Q: What does DFT (r2SCAN) give for rhombohedral Pd12Cu6Sn [R-3]?
A: The magnetic moment per atom is 0.0 μB/atom.

Task: estimate the DFT (r2SCAN) result for hexagonal Cu2Sn [P63/mmc].
Answer: magnetic moment per atom 0.0 μB/atom